Within r²SCAN+rVV10, the short-circuited W(110)/Pca2_1-ZrO2(001)/W(110) heterostructure (8 cation planes thick, bcc W strained to fit the film, abrupt single-domain model, polarization counted from cubic fluorite, with 1/2 O removed and 1/2 F added for each outermost cation at its top interface, polarized away from the top interface, at the interface that the polarization points away from) (remark: not checked against measurements) is found to have an areal density of F(film)–W(electrode) contacts of 3.8 per nm², a closest F(film)···W(electrode) contact of 2.08 Å, a mean separation of film F and electrode W atoms in contact across the interface of 2.12 Å, an areal density of O(film)–W(electrode) contacts of 7.5 per nm², a closest O(film)···W(electrode) contact of 2.09 Å and a mean separation of film O and electrode W atoms in contact across the interface of 2.16 Å.